At the HSE06 + SOC level, monoclinic V3AgO8 (P21/m) shows an intrinsic thermopower at 900 K with a scattering rate proportional to the density of states of -1152 uV/K.
At the r²SCAN + SOC level, triclinic TeS (P1) (remark: The undoped crystal's own electrons and holes change the coefficient by 10 μV/K or more up to 10¹⁸ per cm³ at 900 K, and the second set's often at heavier doping and lower temperature too. Those values hang on the gap, and on giving electrons and holes the same relaxation time. r2SCAN usually makes a gap too narrow. HSE06 gives these bands a gap of 1.33 eV) shows an intrinsic thermopower at 600 K with a scattering rate proportional to the density of states of -53 uV/K and an intrinsic thermopower at 900 K with a scattering rate proportional to the density of states of -54 uV/K.
At the HSE06 + SOC level, α-GeTe (R3m) shows an intrinsic thermopower at 300 K with a scattering rate proportional to the density of states of -405 uV/K, an intrinsic thermopower at 600 K with a scattering rate proportional to the density of states of -151 uV/K and an intrinsic thermopower at 900 K with a scattering rate proportional to the density of states of -43 uV/K.
At the HSE06 + SOC level, cubic Pd3SrO4 (Pm-3n) shows an intrinsic thermopower at 300 K with a scattering rate proportional to the density of states of -359 uV/K, an intrinsic thermopower at 600 K with a scattering rate proportional to the density of states of -247 uV/K and an intrinsic thermopower at 900 K with a scattering rate proportional to the density of states of -190 uV/K.
According to r²SCAN + SOC, rhombohedral Al2CO (R-3m) (remark: The undoped crystal's own electrons and holes change the coefficient by 10 μV/K or more up to 10¹⁸ per cm³ at 900 K, and the second set's often at heavier doping and lower temperature too. Those values hang on the gap, and on giving electrons and holes the same relaxation time. r2SCAN usually makes a gap too narrow. HSE06 gives these bands a gap of 1.76 eV) has an intrinsic thermopower at 600 K with a scattering rate proportional to the density of states of -994 uV/K.
At the r²SCAN + SOC level, monoclinic Ag2SiSe3 (P21/c) (remark: The undoped crystal's own electrons and holes change the coefficient by 10 μV/K or more up to 10¹⁸ per cm³ at 900 K, and the second set's often at heavier doping and lower temperature too. Those values hang on the gap, and on giving electrons and holes the same relaxation time. r2SCAN usually makes a gap too narrow. HSE06 gives these bands a gap of 1.68 eV) shows an intrinsic thermopower at 600 K with a scattering rate proportional to the density of states of -922 uV/K.
At the r²SCAN + SOC level, orthorhombic TaCu2RbTe4 (Ama2) (remark: The undoped crystal's own electrons and holes change the coefficient by 10 μV/K or more up to 10¹⁸ per cm³ at 900 K, and the second set's often at heavier doping and lower temperature too. Those values hang on the gap, and on giving electrons and holes the same relaxation time. r2SCAN usually makes a gap too narrow. HSE06 gives these bands a gap of 1.70 eV) shows an intrinsic thermopower at 600 K with a scattering rate proportional to the density of states of 951 uV/K.
According to HSE06 + SOC, trigonal Ge2As2Se5 (P-3m1) has an intrinsic thermopower at 300 K with a scattering rate proportional to the density of states of -258 uV/K.
At the HSE06 + SOC level, In5S5Br (Pmn21) shows an intrinsic thermopower at 900 K with a scattering rate proportional to the density of states of -59 uV/K.
At the HSE06 + SOC level, monoclinic Sb2SeS2 (C2/m) shows an intrinsic thermopower at 600 K with a scattering rate proportional to the density of states of -388 uV/K.
According to HSE06 + SOC, InSbTe2 (R3m) has an intrinsic thermopower at 900 K with a scattering rate proportional to the density of states of 1 uV/K.
According to HSE06 + SOC, Ba2ZrTiS6 (R-3m) has an intrinsic thermopower at 300 K with a scattering rate proportional to the density of states of -924 uV/K.
According to HSE06 + SOC, trigonal ordered Mg0.125Cd0.875O (P3m1) has an intrinsic thermopower at 900 K with a scattering rate proportional to the density of states of -786 uV/K.
According to HSE06 + SOC, FeAs2 (Pnnm) has an intrinsic thermopower at 600 K with a scattering rate proportional to the density of states of 770 uV/K.
At the HSE06 + SOC level, 3R-CaGe2 shows an intrinsic thermopower at 300 K with a scattering rate proportional to the density of states of 18 uV/K, an intrinsic thermopower at 600 K with a scattering rate proportional to the density of states of 56 uV/K and an intrinsic thermopower at 900 K with a scattering rate proportional to the density of states of 68 uV/K.
At the HSE06 + SOC level, rhombohedral ScBiS3 (R3c) shows an intrinsic thermopower at 900 K with a scattering rate proportional to the density of states of -266 uV/K.